Calculated properties

| Compound | Case | Method | Remark | Free energy of TS5 (Ta-O bond breaking) at 25 °C with respect to the separated reactants [kJ/mol] |
|---|---|---|---|---|
| the aqueous cleavage of the Ta-O bond of TaO(OH)2-OTaO(OH)2 (a cluster model of Ta2O5) by HO2⁻ (keeping its O-O bond) | 3 further explicit waters, etchant at 1 mol/L, a path on which the metal first binds the new group | r²SCAN-D4/SMD//B3LYP-D4 | this method missed its lab check; no saddle was found, so a constrained structure stands in for it; includes the metal's uptake of water; the metal may hold too few waters; forms with a further bridge, which can be much lower, were left out | -109.7 |